{"compound": "orthorhombic lanthanum sulfide chloride", "space_group": "#62", "method": "HSE06", "formation energy per atom [eV per atom]": -2.48}
{"compound": "MoZnAl2", "space_group": "I-4m2", "method": "HSE06", "formation energy per atom [eV per atom]": -0.31}
{"compound": "tetragonal KTl2NbSe4", "space_group": "#121", "method": "PET-MAD-S 1.6 (machine-learned potential)", "formation energy per atom [eV per atom]": -0.94}
{"compound": "hexagonal MgScZn", "space_group": "#189", "method": "PET-OMat-S (machine-learned potential)", "formation energy per atom [eV per atom]": -0.22}
{"compound": "WTiSiGe", "space_group": "Pmm2", "method": "vdW-DF-cx", "remark": "doubtful: it includes the strain energy of another functional's geometry", "formation energy per atom [eV per atom]": -0.25}
{"compound": "Au2InSn3", "space_group": "P-4m2", "method": "PBEsol", "formation energy per atom [eV per atom]": -0.18}
{"compound": "rhombohedral CaAg4Sb2", "space_group": "#166", "method": "mBEEF", "formation energy per atom [eV per atom]": -0.36}
{"compound": "trigonal KGeAs", "space_group": "#156", "method": "PBEsol+D3", "formation energy per atom [eV per atom]": -0.32}
{"compound": "monoclinic Ba2Cu2Cd2S5", "space_group": "#12", "method": "LDA", "remark": "doubtful: it includes the strain energy of another functional's geometry", "formation energy per atom [eV per atom]": -1.13}
{"compound": "monoclinic aluminum antimonate", "space_group": "#13", "method": "HSE06", "formation energy per atom [eV per atom]": -2.13}
{"compound": "orthorhombic ScHgGaAl", "space_group": "#47", "method": "SevenNet-l3i5 (machine-learned potential)", "formation energy per atom [eV per atom]": -0.43}
{"compound": "Pd4Sn", "space_group": "Cmmm", "method": "PET-OMat-S (machine-learned potential)", "formation energy per atom [eV per atom]": -0.29}
{"compound": "tetragonal Lu3ScIn4", "space_group": "#139", "method": "r²SCAN", "formation energy per atom [eV per atom]": -0.51}
{"compound": "AgGaSTe", "space_group": "I212121", "method": "r²SCAN", "formation energy per atom [eV per atom]": -0.46}
{"compound": "tetragonal NaInSnO4", "space_group": "#82", "method": "PBEsol", "formation energy per atom [eV per atom]": -1.46}
{"compound": "rhombohedral Ra4AsP3H4", "space_group": "#160", "method": "TM", "formation energy per atom [eV per atom]": -0.71}
{"compound": "monoclinic TlZrS2Cl", "space_group": "#11", "method": "BEEF-vdW", "formation energy per atom [eV per atom]": -1.43}
{"compound": "cubic Sr2Pd", "space_group": "#225", "method": "HSE06", "remark": "doubtful: it includes the strain energy of another functional's geometry", "formation energy per atom [eV per atom]": -0.45}
{"compound": "monoclinic BaHBrCl", "space_group": "#6", "method": "LDA", "remark": "doubtful: it includes the strain energy of another functional's geometry", "formation energy per atom [eV per atom]": -1.99}
{"compound": "trigonal BaPbWO6", "space_group": "#149", "method": "HSE06", "formation energy per atom [eV per atom]": -1.92}
{"compound": "hexagonal YAu2Al3", "space_group": "#191", "method": "r²SCAN", "formation energy per atom [eV per atom]": -0.66}
{"compound": "Cd2Zr2Zn", "space_group": "I4/mmm", "method": "r²SCAN", "formation energy per atom [eV per atom]": -0.20}
{"compound": "trigonal Sc2Ge", "space_group": "#164", "method": "LDA", "formation energy per atom [eV per atom]": -0.27}
{"compound": "orthorhombic GaBNAs", "space_group": "#26", "method": "HSE06", "formation energy per atom [eV per atom]": -0.18}